According to DFT-HSE06, Ca$_{6}$GeO$_{8}$ (space group Fm$\bar{3}$m, No. 225) has a calculated band gap of 4.36 eV.